Computed values

crystal & space group & system & method & remark & Zn 2p core-level binding energy shift from the defect-free crystal [eV] \\
\hline
ZnGaInO4 & No. 10 & defect pair of hydrogen in an interstitial position and a substitutional magnesium impurity at the zinc site, Ga and Zn ordered in rows, charge +1, atom: Zn with 5 O at 1.93 to 2.26 Å, 2.2 Å from the defect & PBEsol ΔSCF on r2SCAN geometries & such values missed their lab check, which had only other elements & 0.66 \\